Relaxed structures from a DFT study of the aqueous cleavage of the Hf-O bond of Hf(OH)3-OHf(OH)3 (a cluster model of HfO2) by HF; 6 further explicit waters

They can include metastable forms and fragments. Learned potentials proposed many of the starting structures.

The reactants' complex (1 F, 19 H, 2 Hf and 13 O atoms, singlet), relaxed in B3LYP-D4 in a continuum of water:
35
pbc="F F F"
O -0.959 1.384 -3.223
Hf 0.644 0.145 -2.993
O 2.395 -1.351 -2.581
O 0.981 -0.3 -4.928
O -0.243 -1.032 -1.68
Hf 0.041 -1.45 0.25
O -1.758 -0.232 0.706
O 1.875 -2.281 -0.151
O -0.994 -3.158 0.486
F -0.183 0.458 3.991
O 1.095 0.535 0.516
O -2.634 0.277 3.162
O 1.766 1.484 -1.935
O 0.432 -1.405 2.471
O -2.017 1.957 -0.791
O 0.201 2.343 2.25
H -1.039 2.085 -3.885
H 3.311 -1.074 -2.729
H 1.302 -1.131 -5.303
H -2.118 -0.064 1.625
H 2.341 -1.725 -1.648
H -1.882 -3.262 0.853
H -0.673 2.677 2
H 1.395 0.974 -0.326
H 0.74 1.248 1.12
H -3.081 -0.475 3.579
H -1.74 0.336 3.6
H 2.727 1.552 -2.027
H -1.873 0.606 0.168
H 0.204 -0.633 3.108
H 0.235 -2.228 2.944
H -1.468 2.663 -0.417
H -1.634 1.785 -1.694
H 2.581 -2.396 0.5
H 0.03 1.684 2.981

The products' complex (1 F, 19 H, 2 Hf and 13 O atoms, singlet), relaxed in B3LYP-D4 in a continuum of water:
35
pbc="F F F"
O -3.411 -2.511 1.584
Hf -1.858 -1.251 1.537
O -2.224 0.611 0.71
O -1.98 -0.605 3.411
O -1.525 -1.731 -0.633
Hf 1.244 0.802 -2.016
O 0.033 1.613 -0.284
O 2.437 0.287 -3.562
O 0.861 -1.142 -1.422
F 2.056 2.651 -2.043
O -0.494 1.073 -3.044
O 1.152 2.187 2.095
O 0.025 -2.026 1.728
O 2.872 0.568 -0.408
O 2.095 -0.382 1.953
O -2.867 0.247 -1.957
H -3.574 -3.153 0.878
H -0.833 1.219 0.026
H -1.72 0.107 4.006
H -2.582 1.293 1.297
H 2.499 -0.607 -3.927
H 1.501 -1.681 -0.938
H -0.575 -1.539 -0.949
H -2.042 0.587 -2.389
H -0.528 0.954 -4.004
H 1.895 2.809 2.084
H 1.562 1.295 2.197
H 0.321 -2.676 1.074
H 0.496 1.9 0.549
H 3.379 1.368 -0.199
H 2.62 0.159 0.47
H 2.747 -0.789 2.543
H 1.32 -1.018 1.9
H -2.8 0.575 -1.032
H -2.099 -1.192 -1.235

An intermediate (1 F, 19 H, 2 Hf and 13 O atoms, singlet), relaxed in B3LYP-D4 in a continuum of water:
35
pbc="F F F"
O 0.615 2.678 -2.054
Hf 0.454 2.097 -0.136
O 2.257 1.093 0.025
O 0.038 1.508 2.023
O -0.363 0.137 -0.57
Hf -1.786 -1.223 0.319
O -3.111 0.342 0.135
O -1.887 -2.125 -1.549
O 0.045 -2.537 0.628
F -3.091 -2.587 1.001
O -1.273 -0.669 2.271
O 2.113 -1.138 1.591
O 0.651 -3.036 -1.976
O 2.188 -0.695 -2.046
O 0.87 3.891 0.631
O -1.768 2.543 -0.112
H 0.614 2.098 -2.828
H 3.08 1.587 0.151
H -0.362 2.188 2.586
H -3.899 0.394 0.694
H -2.477 -2.876 -1.7
H 0.377 -2.874 -0.245
H -2.073 3.213 0.518
H -0.816 -1.273 2.873
H 0.818 -2.043 1.028
H -0.485 0.64 2.185
H 2.949 -1.614 1.478
H -0.281 -2.7 -2.013
H 1.207 -2.23 -2.063
H 2.188 -0.174 -2.863
H 2.325 -0.036 -1.318
H 0.233 -0.316 -1.194
H 0.816 4.327 1.49
H 2.202 -0.319 1.034
H -2.368 1.727 0.005

An intermediate (1 F, 19 H, 2 Hf and 13 O atoms, singlet), relaxed in B3LYP-D4 in a continuum of water:
35
pbc="F F F"
O 0.447 -2.949 -2.265
Hf 1.546 -1.372 -1.026
O 2.427 0.128 0.121
O 0.727 -0.012 -2.305
O 0.163 -1.771 0.31
Hf -1.286 -0.744 1.253
O -1.345 -1.751 3.007
O -2.802 -1.696 0.261
O -1.232 0.752 -0.509
F -2.365 0.801 2.076
O 0.501 0.502 1.966
O 2.12 2.683 -0.752
O -2.169 -2.638 -2.171
O -0.75 2.868 2.661
O 3.228 -2.429 -1.353
O -0.471 3.286 -0.072
H 0.721 -3.097 -3.184
H 3.317 0.016 0.485
H 1.192 0.794 -2.575
H -0.916 -2.607 3.141
H -3.739 -1.496 0.395
H -1.015 1.709 -0.314
H 0.486 3.141 -0.278
H 1.279 0.471 1.341
H -0.614 0.508 -1.245
H -1.51 2.246 2.617
H 2.809 3.216 -0.329
H -2.459 -1.971 -2.811
H -0.557 -2.84 -2.267
H -0.828 3.345 3.501
H 0.341 1.43 2.24
H -2.433 -2.273 -1.278
H 3.431 -3.344 -1.119
H 2.271 1.756 -0.429
H -0.519 3.337 0.906

An intermediate (1 F, 19 H, 2 Hf and 13 O atoms, singlet), relaxed in B3LYP-D4 in a continuum of water:
35
pbc="F F F"
O 0.982 -1.263 -3.041
Hf 1.102 0.211 -1.664
O 1.583 1.866 -0.064
O -0.532 1.381 -2.261
O -0.051 -0.564 -0.204
Hf -1.229 0 1.282
O -1.14 -1.711 2.395
O -2.675 -0.266 -2.517
O -1.703 1.867 0.025
F -2.709 0.832 2.423
O 0.33 1.067 2.142
O 2.799 -0.77 -0.517
O 1.207 -2.986 2.663
O -2.947 -0.847 0.044
O 2.522 1.254 -2.715
O 2.525 -0.635 2.08
H 0.376 -2.012 -2.957
H 1.132 1.701 0.815
H -2.906 -0.632 -0.94
H -3.856 -0.673 0.333
H -0.415 2.078 -2.922
H -2.636 2.103 -0.083
H 1.778 0.003 2.186
H 1.372 2.776 -0.319
H -1.307 1.797 -0.901
H -1.909 0.37 -2.518
H 2.73 -0.724 0.494
H -1.74 -1.88 3.134
H 0.306 -2.573 2.557
H -3.421 0.229 -2.888
H 0.204 1.657 2.898
H 1.283 -3.617 1.932
H 3.122 1.964 -2.456
H 3.696 -0.489 -0.752
H 2.129 -1.51 2.316

An intermediate (1 F, 19 H, 2 Hf and 13 O atoms, singlet), relaxed in B3LYP-D4 in a continuum of water:
35
pbc="F F F"
O 1.347 -0.233 -2.612
Hf 1.672 0.862 -0.876
O 2.151 1.403 1.094
O 0.467 2.506 -1.178
O -0.186 -0.08 -0.185
Hf -1.684 0.298 1.244
O -1.281 -1.481 2.123
O -3.256 -0.284 0.096
O -1.7 2.322 0.202
F -2.795 1.172 2.663
O -0.017 1.268 2.42
O 2.593 -1.101 -0.103
O -0.236 -2.301 -1.805
O -2.883 -1.613 -2.257
O 3.419 1.593 -1.592
O 1.373 -2.102 2.032
H 2.071 -0.429 -3.222
H 2.875 0.979 1.575
H 0.844 3.384 -1.333
H -3.504 -2.357 -2.265
H -1.162 -2.12 -2.086
H -0.861 2.487 -0.358
H 0.405 -1.88 2.085
H 0.89 1.344 1.934
H -1.836 3.113 0.747
H -3.044 -1.151 -1.392
H 2.137 -1.478 0.71
H -1.761 -1.865 2.87
H 0.33 -1.642 -2.282
H -4.026 0.282 -0.059
H -0.194 2.129 2.828
H -0.279 -0.968 -0.612
H 3.761 1.496 -2.49
H 2.611 -1.817 -0.756
H 1.758 -1.734 2.842

An intermediate (1 F, 19 H, 2 Hf and 13 O atoms, singlet), relaxed in B3LYP-D4 in a continuum of water:
35
pbc="F F F"
O 1.258 -0.195 -2.935
Hf 1.373 0.885 -1.209
O 1.486 1.616 0.933
O 0.242 2.551 -1.652
O -0.522 0.025 -0.594
Hf -2.128 0.43 0.824
O -3.414 1.274 2.128
O -2.336 -1.568 1.249
O -1.753 2.52 -0.001
F -3.515 0.245 -0.632
O -0.538 0.693 2.202
O 2.207 -0.964 -0.189
O -1.244 -2.847 -0.855
O 1.309 -2.789 -1.981
O 3.151 1.671 -1.501
O 1.13 -1.443 2.214
H 1.915 -0.078 -3.636
H 0.707 1.299 1.514
H 0.675 3.406 -1.779
H 1.243 -1.952 -2.5
H -1.68 -2.464 -0.044
H -0.979 2.626 -0.651
H 0.461 -0.71 2.284
H 2.302 1.423 1.419
H -1.698 3.248 0.637
H 0.413 -2.89 -1.588
H 1.83 -1.155 0.719
H -3.25 1.831 2.9
H -1.96 -2.966 -1.497
H -1.997 -1.928 2.08
H -0.717 1.079 3.071
H -0.606 -0.907 -0.875
H 4.031 2.056 -1.492
H 1.994 -1.764 -0.741
H 0.608 -2.259 2.178

The products' complex (1 F, 19 H, 2 Hf and 13 O atoms, singlet), relaxed in B3LYP-D4 in a continuum of water:
35
pbc="F F F"
O -0.891 0.855 1.441
Hf -1.11 2.696 0.396
O -3.12 2.745 0.631
O -0.696 3.958 1.92
O -1.101 1.196 -1.315
Hf 1.779 -1.428 -0.894
O -0.261 -1.275 -1.378
O 2.278 -2.142 -2.687
O 2.236 0.551 -1.16
F 3.538 -1.951 -0.057
O 1.167 -3.464 -0.044
O 1.18 2.491 0.213
O 1.109 -0.719 1.145
O -2.138 -1.441 0.608
O -1.072 4.037 -1.13
O -0.651 -3.307 1.851
H -0.991 0.954 2.4
H -3.596 2.178 1.252
H 0.198 4.204 2.194
H -0.569 -1.679 -2.202
H 1.778 -2.275 -3.502
H 2.488 0.882 -2.034
H -1.29 -2.644 1.465
H 0.464 -3.471 0.68
H -0.767 0.24 -1.325
H 1.592 1.739 -0.329
H 1.662 3.298 -0.024
H 0.322 -0.064 1.251
H 0.954 -1.424 1.792
H -1.554 -1.492 -0.188
H -1.17 -4.107 2.024
H 1.888 -4.033 0.268
H -0.892 3.924 -2.071
H -0.929 1.556 -2.198
H -1.836 -0.587 1.005

The products' complex (1 F, 19 H, 2 Hf and 13 O atoms, singlet), relaxed in B3LYP-D4 in a continuum of water:
35
pbc="F F F"
O -1.059 0.066 2.46
Hf -1.567 1.455 1.021
O -1.753 2.836 -0.8
O -1.106 3.176 1.989
O -1.663 0.048 -0.51
Hf 1.624 -2.543 0.361
O 3.432 -2.597 1.242
O 0.981 -1.483 2.278
O 1.778 -0.639 -0.549
F 0.84 -4.23 1.145
O 2.135 -3.512 -1.334
O -0.524 2.144 -3.029
O -0.532 -2.181 -0.103
O -3.544 1.464 1.421
O 0.656 1.43 0.516
O 0.553 -0.348 -2.945
H 1.674 -1.104 2.838
H -1.297 2.577 -1.659
H -0.599 3.945 1.701
H 3.671 -2.268 2.119
H -1.734 -0.297 3.051
H 2.684 -0.369 -0.762
H 0.167 -0.87 2.351
H 2.449 -3.089 -2.145
H -1.531 0.253 -1.446
H -1.107 2.166 -3.803
H -0.143 1.226 -3.013
H -0.988 -1.265 -0.266
H 0.981 -0.485 -2.056
H -3.992 2.077 2.019
H -1.556 3.773 -0.65
H -0.128 -1.034 -3.001
H 1.107 0.611 0.114
H -1.19 -2.763 0.305
H 1.281 1.83 1.139

The reactants' complex (1 F, 19 H, 2 Hf and 13 O atoms, singlet), relaxed in B3LYP-D4 in a continuum of water:
35
pbc="F F F"
O -0.734 2.183 -1.864
Hf 0.541 0.64 -1.965
O 1.849 -1.225 -1.579
O 1.219 0.933 -3.825
O -0.574 -0.197 -0.317
Hf -0.011 -0.779 1.671
O -1.744 0.609 2.032
O 1.777 -1.558 1.016
O -1.103 -2.454 1.224
F -1.997 2.568 0.527
O 1.178 1.149 1.667
O -0.753 -0.959 -2.939
O 2.02 1.49 -0.828
O 0.106 -1 3.63
O -1.351 -3.05 -1.412
O -0.044 3.527 1.921
H -1.222 2.349 -1.023
H 1.88 -1.421 -0.585
H 1.055 0.583 -4.709
H -1.899 0.92 2.936
H 1.536 -2.039 -2.004
H -1.262 -3.154 1.873
H -0.841 3.253 1.382
H 1.58 1.305 0.76
H 0.719 2.008 1.885
H -0.974 -1.769 -2.383
H -0.518 -1.27 -3.826
H 2.93 1.17 -0.906
H -1.883 1.414 1.4
H -0.149 -0.886 4.55
H -1.529 -0.201 -0.472
H -1.249 -2.86 -0.438
H -0.775 -3.81 -1.584
H 2.613 -1.245 1.391
H -0.393 3.777 2.789

The reactants' complex (1 F, 19 H, 2 Hf and 13 O atoms, singlet), relaxed in B3LYP-D4 in a continuum of water:
35
pbc="F F F"
O -1.043 -2.394 0.793
Hf 0.199 -1.884 -0.755
O 1.971 -2.157 0.215
O 1.382 -0.852 -2.443
O 0.058 0.153 -0.125
Hf -1.494 1.537 0.467
O -1.825 -0.186 1.915
O -2.861 0.668 -0.813
O -0.737 2.83 -0.879
F 1.7 1.533 -1.628
O 0.144 2.115 1.95
O -1.587 -1.243 -2.013
O 0.17 -3.538 -1.844
O -2.722 2.681 1.513
O 3.308 -0.375 1.726
O 2.523 2.106 0.845
H -1.729 -3.069 0.698
H 2.576 -2.874 -0.019
H 0.984 -0.89 -3.326
H -1.581 -1.099 1.542
H -2.16 -0.516 -1.592
H 0.103 2.596 -1.319
H 0.729 0.702 -0.606
H 0.006 2.949 2.424
H 1.076 2.151 1.553
H -2.18 -1.931 -2.35
H -3.721 0.376 -0.479
H -0.021 -3.995 -2.669
H -2.708 -0.261 2.309
H 2.856 1.228 1.16
H -3.101 3.101 2.291
H 3.001 -0.501 2.636
H 2.798 -1.041 1.187
H 1.577 0.122 -2.25
H 2.31 1.959 -0.111
